First-principles data

the gas-phase ion-pair formation e⁻ + 2-C5F8 → CF3CFCCCF3⁺ + F⁻ + e⁻, parent molecule: octafluoro-2-pentyne by B2GP-PLYP-D3(BJ)//ωB97X-D3(BJ) (remark: not checked against measurements) -> 0 K thermochemical threshold energy 10.29 eV
titanium tin carbide MAX phase (space group P63/mmc), single-crystalline, (10-10) top surface, in-plane current with I ⟂ [-12-10], specularity parameter p = 0 at all surfaces by r2SCAN + a Boltzmann size-effect model (remark: not checked against measurements; its bulk resistivity comes from a calculation that missed its lab check) -> square-wire resistivity at 295 K and 5 nm linewidth 52.8 μΩ cm, square-wire resistivity at 295 K and 10 nm linewidth 41.8 μΩ cm, square-wire resistivity at 295 K and 20 nm linewidth 35.2 μΩ cm
clean Ru(0001), surface Ru atom (bonded to H and 9 Ru, and to Si of the adsorbate; 0.1 Å above the adsorbate-free surface's top heavy atom; one of 3 alike) beside intact adsorbed SiH3, θ = 0.99 nm⁻² by PBEsol ΔSCF on r2SCAN+rVV10 geometries (remark: its lab check passed, but had no case like this; at best metastable, as a reacted form is lower) -> Ru 3d5/2 BE (vs. EF, one-point calibration to experiment) 279.71 eV, Ru 3d5/2 CLS relative to the substrate component -0.28 eV
gaseous HfCl(OH)3, name: chlorotrihydroxohafnium by CCSD(T)//ωB97X-D3(BJ) (remark: not checked against measurements) -> vertical ionisation energy (VIE) 11.20 eV, adiabatic ionization energy 10.75 eV